Crystal	Symmetry	Functional	Degree of cancellation of the positive thermal expansivity contribution by negative-γ phonon modes at room temperature (r2SCAN meta-GGA) [%]
rhombohedral CsYSc4Zr2N8	R-3m	r²SCAN	0.00
monoclinic Cs2GeSe3	C2/m	r2SCAN+rVV10	2